Q: What does SCAN give for Sn₃Au₄Sc₄Ge [P4̄3m]?
A: The directionally averaged hole effective mass (harmonic mean) is 0.283 m_0 and the enthalpy of mixing ΔH_mix from the F4̄3m end members ScAuSn and ScAuGe is 9.438 meV atom⁻¹.